At the DFT-r2SCAN level, the (001) surface of Au3Ag4Sn2 (C2/m) (16.7 Å film) shows an average nearest-neighbor distance of 2.839 angstrom, a slab thickness d between the centres of the outermost atoms of 15.16 angstrom and a smallest interatomic separation of 2.720 angstrom. At the DFT-PBEsol level, a trigonal Pd2Te3(10-10) slab (P-3m1) (7.1 Å thick film) shows a DOS near EF (about ±0.2 eV) of 0.349 states/eV per atom. According to DFT-PBEsol, the (001) surface of PbSnSe2 (Cmmm) (15.1 Å film) has a surface energy per unit area of 0.25 J/m². At the DFT-r2SCAN level, a tetragonal In2GaTe3(110) slab (I4/mmm) (9.1 Å thick film) (remark: doubtful) shows a DOS near EF (about ±0.2 eV) of 0.372 states/eV per atom.